Simulation summary

At the HSE level, the Ga–Al complex (Ga_Si–Al_Si) in elemental silicon (total spin moment of 0 μB in the 0 charge state and 1 μB in the -1 charge state) (remark: such barriers missed their lab check, and real ones can be far lower) shows a Marcus capture barrier (electron capture at charge 0) of 0.14 eV and a Marcus capture barrier (hole capture at charge -1) of 0.05 eV.
At the HSE level, a Si-on-Hf substitution (Si_Hf) in ordered Hf0.5Zr0.5O2 [Pc, monoclinic] (total spin moment of 1 μB in the +1 charge state and 0 μB in the 0 charge state) (remark: it has rearranged away from the named sites; from an extrapolated curve; such barriers missed their lab check, and real ones can be far lower) shows a Marcus capture barrier (electron capture at charge +1) of 1.65 eV.
At the r²SCAN level, a Tc-on-In substitution (Tc_In) in c-diindium trioxide (In site type: 6 × O at mean 2.19 Å, spin polarization 2 μB at q = +2 and 3 μB at q = +1, metastable minimum used for q = +1) (remark: the host also self-traps holes; from an extrapolated curve; such barriers missed their lab check, and real ones can be far lower) shows a Marcus capture barrier (hole capture at charge +1) of 0.01 eV.
At the HISS level, a C-on-O substitution (C_O) in monoclinic zirconium(IV) oxide (O site type: 3 × Zr at mean 2.09 Å, spin polarization 1 μB at q = +5 and 0 μB at q = +4, metastable minimum used for q = +5) (remark: it has rearranged away from the named sites; one charge is never the lowest (negative U); one vibration describes it poorly; such barriers missed their lab check, and real ones can be far lower) shows a Marcus capture barrier (electron capture at charge +5) of 0.49 eV.
At the HSE level, a Zn-on-Si substitution (Zn_Si) in 3C-carborundum (total spin moment of 3 μB in the +1 charge state and 2 μB in the 0 charge state) (remark: the carrier changes its orbital on the way; such barriers missed their lab check, and real ones can be far lower) shows a Marcus capture barrier (electron capture at charge +1) of 2.01 eV and a Marcus capture barrier (hole capture at charge 0) of 0.00 eV.
At the HISS level, C on Si's site next to Ge on Si's site in beta-Si3N4 [P63/m] (net spin 1 μB at charge +1 and 0 μB at charge 0, in a metastable form at charge 0) (remark: other motions may carry the capture; one vibration describes it poorly; from an extrapolated curve; such barriers missed their lab check, and real ones can be far lower) shows a Marcus capture barrier (electron capture at charge +1) of 2.19 eV.
At the HSE level, a Fe-on-La substitution (Fe_La) in hexagonal lanthanum sesquioxide (total spin moment of 5 μB in the 0 charge state and 4 μB in the -1 charge state) (remark: the carrier changes its orbital on the way; one vibration describes it poorly; such barriers missed their lab check, and real ones can be far lower) shows a Marcus capture barrier (electron capture at charge 0) of 0.05 eV.
According to DD-r2SCAN, the F–C complex (F_O–C_Si) in low quartz (silicon(IV) oxide) (spin magnetic moments of 0 and 1 μB in charge states +1 and 0, respectively, metastable in charge state 0) (remark: other motions may carry the capture; such barriers missed their lab check, and real ones can be far lower) has a Marcus capture barrier (electron capture at charge +1) of 0.19 eV.
At the HSE level, Pt on Al's site in wurtzite AlN [P63mc] (net spin 1 μB at charge +2 and 2 μB at charge +1) (remark: such barriers missed their lab check, and real ones can be far lower) shows a Marcus capture barrier (hole capture at charge +1) of 0.00 eV.
According to DD-r2SCAN, a Ta interstitial defect (Ta_i) in gallium mononitride (spin magnetic moments of 1 and 0 μB in charge states +4 and +3, respectively, metastable in charge state +4) (remark: the same atoms are lower as another defect; an unsure charge correction; such barriers missed their lab check, and real ones can be far lower) has a Marcus capture barrier (electron capture at charge +4) of 1.28 eV, a classical capture barrier from the configuration-coordinate curves (hole capture at charge +3) of 0.02 eV and a Marcus capture barrier (hole capture at charge +3) of 0.01 eV.
According to HISS, a C-on-O substitution (C_O) in zinc monoxide (total spin moment of 3 μB in the +1 charge state and 2 μB in the 0 charge state) (remark: one charge is never the lowest (negative U); the carrier changes its orbital on the way; such barriers missed their lab check, and real ones can be far lower) has a Marcus capture barrier (electron capture at charge +1) of 0.10 eV, a classical capture barrier from the configuration-coordinate curves (hole capture at charge 0) of 0.33 eV and a Marcus capture barrier (hole capture at charge 0) of 0.22 eV.
At the DD-r2SCAN level, the Al–Al complex (Al_Hf–Al_Hf) in monoclinic hafnium(IV) oxide [P2_1/c, monoclinic] (spin magnetic moments of 1 and 0 μB in charge states -1 and -2, respectively, metastable in charge state -2) (remark: one charge is never the lowest (negative U); one vibration describes it poorly; the carrier changes its orbital on the way; such barriers missed their lab check, and real ones can be far lower) shows a Marcus capture barrier (electron capture at charge -1) of 1.47 eV.
At the HSE level, Mn on In's site in zinc-blende InP [F-43m] (net spin 4 μB at charge 0 and 5 μB at charge -1) (remark: depends on the cell's size; such barriers missed their lab check, and real ones can be far lower) shows a Marcus capture barrier (hole capture at charge -1) of 0.03 eV.
At the HISS level, As on Al's site in alpha-Al2O3 [R-3c] (net spin 0 μB at charge 0 and 1 μB at charge -1) (remark: other motions may carry the capture; such barriers missed their lab check, and real ones can be far lower) shows a Marcus capture barrier (hole capture at charge -1) of 1.62 eV.
At the DD-r2SCAN level, the vacancy–Mg complex (v_Ga–Mg_Ga) in β-gallium sesquioxide [C2/m, monoclinic] (on the 4-fold O-coordinated Ga site (mean Ga–O 1.84 Å) and the 6-fold O-coordinated Ga site (mean Ga–O 2.00 Å), magnetic moment 1 μB in the +1 charge state and 2 μB in the 0 state, metastable configuration for charges +1 and 0) (remark: the same atoms are lower as another defect; may be a broken-symmetry spin state; one charge is never the lowest (negative U); the pair isn't bound at some charges; the host also self-traps holes; such barriers missed their lab check, and real ones can be far lower) shows a Marcus capture barrier (hole capture at charge 0) of 0.07 eV.
According to HSE, O on F's site in CaF2 [Fm-3m] (net spin 0 μB at charge +1 and 1 μB at charge 0) (remark: a lower electronic state was found; one vibration describes it poorly; such barriers missed their lab check, and real ones can be far lower) has a Marcus capture barrier (electron capture at charge +1) of 0.43 eV, a classical capture barrier from the configuration-coordinate curves (hole capture at charge 0) of 0.30 eV and a Marcus capture barrier (hole capture at charge 0) of 0.30 eV.